We ran DFT (PBE) on the (110) surface of Ru2IrNi2Al5 (space group P4mm) (6.3 Å film) (remark: doubtful: it includes the strain energy of another functional's geometry) and found that its surface energy σ is 1.93 J/m^2.
When the (101) facet of MoNi (space group P4/mmm, no. 123) (12.8 Å thick film) is calculated with SevenNet-0 (machine-learned potential), the surface energy σ is 2.23 J/m^2.